Computed values

Q: What does DFT-r2SCAN give for Ni2Nb2GeSi [Pmc21]?
A: The Nb 4d partial density of states at the Fermi level per eV per Nb atom is 0.88, the Ni 3d partial density of states at the Fermi level per eV per Ni atom is 0.68, the Ge 4s partial density of states at the Fermi level per eV per Ge atom is 0.011, the Ge 4p partial density of states at the Fermi level per eV per Ge atom is 0.17 and the Si 3p partial density of states at the Fermi level per eV per Si atom is 0.17.